Simulation summary

* wurtzite GaN (space group P63mc), pair made of a Ga vacancy and Mn incorporated on the Ga sublattice, charge +1, spin 2, about C1 symmetry, nucleus: Ga with 4 N at 1.92 to 1.95 Å, 5.57 Å from the atom with the most spin: HSE06 (remark: a state with opposed spins is lower; the ground state is unsure; the isotropic part lacks core polarization) gallium-69 hyperfine parameter along the principal axis of weakest coupling -24.5 MHz, ⁶⁹Ga A-tensor eigenvalue of intermediate magnitude -24.8 MHz, ⁶⁹Ga A-tensor eigenvalue of largest magnitude -25.2 MHz
* β-Ga2O3 (space group C2/m), Mg on Ga's site next to Zn on Ga's site, charge 0, spin 1, on the Ga site with 4 O at a mean 1.84 Å and the Ga site with 6 O at a mean 2.00 Å, about C1 symmetry, nucleus: Ga with 4 O at 1.81 to 1.90 Å, 4.81 Å from the atom with the most spin: HSE06 (remark: the ground state is unsure; the isotropic part lacks core polarization) gallium-69 hyperfine parameter along the principal axis of weakest coupling -32.8 MHz, ⁶⁹Ga A-tensor eigenvalue of intermediate magnitude -33.7 MHz, ⁶⁹Ga A-tensor eigenvalue of largest magnitude -34.6 MHz